DFT results

Compound & Symmetry & Theory & V/N [Å3/atom] \\
\hline
Nb$_{3}$Zr$_{2}$N$_{5}$ (niobium zirconium nitride) & C2/m & GGA-PBE & 11.3 \\
In3P2Sb & I-4m2 & GGA-PBEsol & 28.2 \\
ordered MgS$_{0.5}$Se$_{0.5}$ & P$\bar{4}$m2 & PET-MAD-S 1.6 (machine-learned potential) & 24.5 \\
Fe-Co compound Fe$_{3}$Co & Pmma & GGA-PBEsol & 11.0 \\